Task: estimate the harmonic transition-state theory on r²SCAN+rVV10//rev-vdW-DF2 result for the reaction Si2H6* + I* → SiH3SiH2* + HI* on Mo/Si-terminated tetragonal MoSi2(110) (remark: the same calculation in rev-vdW-DF2 missed its lab check on barriers; an adsorbate has partly split).
Answer: log10 of the forward rate constant in s⁻¹ (200 °C, per site at unit coverages) 0.7, log10 of the forward rate constant in s⁻¹ (300 °C, per site at unit coverages) 2.9, log10 of the forward rate constant in s⁻¹ (400 °C, per site at unit coverages) 4.4 and log10 of the backward rate constant in s⁻¹ (300 °C, per site at unit coverages) 9.9